Simulation summary

aqueous cleavage of the Si-H bond of Si(NH2)3-H (a cluster model of hydrogen-rich nitride or polysilazane) by water, 3 further explicit waters, in pure water, associative path
functional: DLPNO-CCSD(T)/CBS//B3LYP-D4 plus ωB97M-V/SMD solvation
remark: this method missed its lab check
Gibbs energy change ΔG for forming the prereaction complex from the separated reactants at 25 °C: 16.0 kJ mol⁻¹
G(TS1) − G(separated reactants) for Si–O bond formation with H transfer at 25 °C: 81.0 kJ mol⁻¹
free-energy difference at 25 °C (first intermediate, an adduct, minus separated reactants): -9.8 kJ mol⁻¹
relative free energy ΔG of transition state 2 (Si–O bond making accompanied by 2 H transfers) at 25 °C with the separated reactants taken as zero: 67.6 kJ mol⁻¹
G_rel of intermediate 2 (adduct, 25 °C, reference: reactants at infinite separation): -14.8 kJ mol⁻¹
Gibbs free energy of TS3 (Si-H bond cleavage) relative to the separated reactants at 25 °C: 64.4 kJ mol⁻¹

film of ZrO2 on SiO2-covered Si(001), O atom (bonded to 1 Si at 1.57 Å and 1 Zr at 2.01 Å with an angle of 125°; 0.2 Å into the amorphous ZrO2 from the SiO2/ZrO2 interface nearest the channel's upper face) in a stack
functional: HSE06 ΔSCF
remark: atoms' shifts narrowly missed their lab check; one small model of the interface; includes this model's interface dipole
O 1s binding energy minus its mean inside the amorphous SiO2 on the top side of the channel: -1.65 eV

conversion of adsorbed TiBr4 and adsorbed AlCl3 into adsorbed AlBrCl3 and adsorbed TiBr3 on Al-terminated Al3Ti(110)
functional: RPBE//rev-vdW-DF2
remark: the program warned about an electronic state; close to its periodic image, so may depend on the cell's size
activation energy relative to the separately adsorbed reactants: 1.11 eV

two-atom system of uncharged Fe and Ir in free space, lowest electronic state found, head-on collision, by centre-of-mass energy
functional: scalar-relativistic LDA
remark: not checked against measurements; lacks spin-orbit coupling, which matters here
turning-point distance for a collision energy of 1 eV: 1.571 Å
turning-point distance for a collision energy of 3 eV: 1.524 Å
turning-point distance for a collision energy of 10 eV: 1.413 Å
turning-point distance for a collision energy of 30 eV: 1.259 Å
turning-point distance for a collision energy of 100 eV: 1.053 Å

dried a-SiO2 slab with a free OH coverage of 1.4 nm⁻² and strained Si exposed at the surface, C atom (bonded to H, C and N; one of 2 alike) of intact adsorbed 1,3-dimethylimidazol-2-ylidene, coverage 0.69 per nm²
functional: PBEsol ΔSCF on r2SCAN+rVV10 geometries
remark: not checked against measurements; one small patch, and a learned potential made the glass; the surface is metastable, as it has a lower form
core-level C 1s binding-energy shift (relative to C bonded to H, C and N in gaseous IMe): 1.39 eV

α-Si3N4 [P31c, trigonal], Hf atom occupying a Si lattice site (Hf_Si), on the 6c site with 4 N neighbours at a mean 1.74 Å
functional: DD-RSH-CAM
0–0 transition energy for hole capture starting from charge state -1: 5.94 eV
lattice relaxation energy for hole capture by the -1 charge state: 1.05 eV
mean energy of the phonons coupled to hole capture by a centre of charge -1: 85 meV
lower bound on the electron–phonon coupling strength (Huang–Rhys S) for hole capture at defect charge -1: 12.3
classical barrier height E_b for nonradiative h⁺ capture at q = -1: 5.67 eV
photoluminescence peak energy for radiative recombination of a valence-band hole with the defect in charge state -1: 4.89 eV

the gas-phase reaction HfCl3(NEtMe) → HfCl2(NEtMe) + Cl
functional: PBE0-D3(BJ)
remark: not checked against measurements
bond dissociation enthalpy at 298 K: 508.6 kJ mol⁻¹
reaction entropy at 298 K and 1 bar: 133 J/(mol K)

anatase TiO2 [I41/amd, tetragonal], Ti vacancy (V_Ti), charge -1, spin 1/2, about Cs symmetry, nucleus: O with 1 O at 1.31 Å and 1 Ti at 2.04 Å, part of the defect and with the most spin
functional: HSE
remark: this charge is never the stable one; the state is in doubt
a_iso(¹⁷O): -43.0 MHz
anisotropic part b of the ¹⁷O hyperfine interaction (A∥ = a_iso + 2b): -99.3 MHz
spin-up minus spin-down electron count in the atom's Voronoi cell: 0.569 electrons
l = 0 projected spin population in the atom's PAW sphere: 0.009 electrons
l = 1 component of the spin population in the atom's PAW sphere: 0.479 electrons

H-passivated Si(111) (one H per top-layer Si) after substitution of F for H at 5.2 nm⁻², recoil ejection of SiF from the surface, kick along the outward normal to the group SiF as a whole, which has 3 Si-Si bonds to the surface and whose Si lies 1.62 Å below the highest atom, 1.15 nm² cell at 0 K, one trajectory after a recoil of 7.459 eV
functional: r2SCAN molecular dynamics
height gain of the SiF after 146.8 fs: 3.52 Å

Mn at the Σ7 (111) twist grain boundary in fcc Cu, substituting for Cu, 0.86 solute atoms per nm²
functional: PBEsol + Landauer transport
remark: the same calculation in r2SCAN missed its lab check on pure metals' clean boundaries; the solute changed the boundary's structure; the functionals differ widely on the added resistance; what a magnetic solute adds depends strongly on the functional; may not be converged
increase in resistance-area product over the clean boundary: 0.022 fΩ m²
ASR (area-specific resistance): 0.128 fΩ m²
mean electron reflection probability: 12.5 %
Landauer conductance per unit cross-sectional area: 0.9762 ×10¹⁵ S/m²

amorphous oxide with a metal composition of In:Ga:Zn = 1:1:2, Ga atom (bonded to 4 O; 3.84 Å from the defect) at an O vacancy (charge 0; the missing O was bonded to 1 In and 2 Zn; nearest metals In at 1.8 Å, Zn at 1.8 Å, Zn at 2.2 Å, Zn at 2.8 Å and In at 3.4 Å)
functional: HSE06 on r2SCAN geometries
remark: such values missed their lab check; a learned potential made the glass
⁷¹Ga C_Q: -13.8 MHz

the gas-phase dissociation In(allyl)3⁺ → In(allyl)2⁺ + allyl
functional: ωB97M-V//ωB97X-D3(BJ)
remark: not checked against measurements
dissociation energy at 0 K: 0.87 eV

4H-SiC, B-F pair (B_C–F_C), 4H polytype, charge +2, Cs symmetry, atom: the defect's B, with 4 Si as neighbours
functional: r²SCAN
Einstein wavenumber ν̃_E in the stiffest direction with the remaining atoms held fixed: 892 cm⁻¹
ν̃_E (intermediate-stiffness axis, all other atoms fixed): 830 cm⁻¹
lowest principal Einstein frequency of the atom with the rest of the lattice held fixed: 679 cm⁻¹

shorted metal-ferroelectric-metal structure of Pca2_1 Hf0.5Zr0.5O2(001) with Ti-terminated TiN(111) as top and bottom electrodes, 4 cation planes thick, ordered alloy, rock-salt TiN strained to fit the film, abrupt single-domain model, polarization counted from cubic fluorite, polarity named as it started, planes counted from the interface that the polarization points away from
functional: r2SCAN+rVV10
remark: not checked against measurements; the film didn't stay uniform, so its phase and any polarization are only the starting ones
DOS(E_F) of cation plane 1: 0.24 per eV per cation
DOS(E_F) of cation plane 2: 0.025 per eV per cation
DOS(E_F) of cation plane 3: 0.045 per eV per cation
DOS(E_F) of cation plane 4: 0.29 per eV per cation

the reaction Mo(cyclo[C(CHCH3)CHCHCHCHCH])* → Mo* + cyclo[C(CHCH3)CHCHCHCHCH]* on Mo(110)
functional: optB88-vdW//rev-vdW-DF2
remark: the same calculation in rev-vdW-DF2 missed its lab check; close to its periodic image, so may depend on the cell's size
activation barrier relative to the adsorbed reactant: 0.49 eV

amorphous oxide with a metal composition of In:Ga:Zn = 1:3:2, O atom (neighbours Ga at 1.81 Å (which has 4 O), Ga at 1.82 Å (3 O), Zn at 1.99 Å (5 O); 2.82 Å from the defect) at an O vacancy (charge +1; the missing O was bonded to 2 Ga and 1 Zn; nearest metals Ga at 1.8 Å, Ga at 1.9 Å, Zn at 2.7 Å, Ga at 3.5 Å and Zn at 3.6 Å)
functional: r²SCAN
remark: a learned potential made the glass; this form is never the stable one in HSE06
site-projected s spin magnetisation (PAW sphere): 0.004 electrons
p contribution to the atom's net spin in its projector augmented-wave (PAW) sphere: 0.064 electrons

the aqueous cleavage of the Si-Si bond of SiH2(SiH3)-SiH3 (a cluster model of silicon) by OH⁻, 3 further explicit waters, etchant at 1 mol/L, associative path
functional: PBE0-D3(BJ)/SMD//B3LYP-D4
remark: this method missed its lab check; in ωB97M-V/SMD it lies below a neighboring minimum, so is no barrier from that side
free energy of the third activated complex (H transfer) relative to the sum of the individual reactant free energies at 25 °C: 40.2 kJ mol⁻¹

amorphous MoO3 with 4.1 OH per nm² (a model of molybdenum's native oxide), tetrakis(dimethylamido)hafnium adsorbed on a full inhibitor layer of (dimethylamino)trimethylsilane (bound by SiMe3(NMe2) + H* → SiC3H9* + C2H7N; 2.7 per nm²), less one molecule per cell,, 1.46 nm² cell
functional: rev-vdW-DF2//r2SCAN+rVV10
remark: not checked against measurements; one patch of a glass that a learned potential made
molecular adsorption energy, E(surface + molecule) − E(surface) − E(molecule): -1.16 eV

two-atom system of uncharged Kr and Cd in free space, lowest electronic state found, relative to the separate atoms
functional: scalar-relativistic ωB97M-V
remark: not checked against measurements
pair potential V(r) at r = 3.5 Å: 0.034 eV

surface-bound SiH2Cl2 on PtSi (011) in the b < a < c axis setting, Si-terminated
functional: rev-vdW-DF2
adsorbate Cl–Si bond length: 2.06 Å
r_max(Si–H), adsorbate-internal bonds: 1.49 Å

tetragonal (P42/nmc) HfO2 with Mn on 9.38% of the cation sites and compensating vacancies on 4.69% of the O sites, stress-free, one quasi-random Hf29Mn3O61 cell
functional: LDA
remark: not checked against measurements; the tetragonal cell is distorted, and is tetragonal only on average
shortest edge length of the pseudo-cubic unit cell: 5.024 Å
intermediate pseudocubic lattice parameter: 5.029 Å
longest pseudocubic lattice constant: 5.031 Å

initially bare Pt(111), after adsorbing 7.5 O per nm², removal of one surface atom as PtO2(g), 0.80 nm² cell
functional: r2SCAN+rVV10
remark: not checked against measurements; a rebuilt layer, which a real surface needn't reach; an upper bound
removal energy at the easiest site found, with any ligands taken from the surface: 5.05 eV

clean Pd(111), etch step CF4(g) → CF3 (on 1 Pd) + F (on 3 Pd) (CF4 breaking its C-F bond), 1.05 nm² cell
functional: rev-vdW-DF2//r2SCAN+rVV10
remark: not checked against measurements; its electronic state is in doubt
pre-reaction adsorption energy, negative for a bound state: -0.14 eV
reaction energy relative to the separated reactants: 0.36 eV

the gas-phase reaction PH3 → PH2 + H
functional: r2SCAN+rVV10//PBE0-D3(BJ)
ΔH_rxn at 298 K: 331.8 kJ mol⁻¹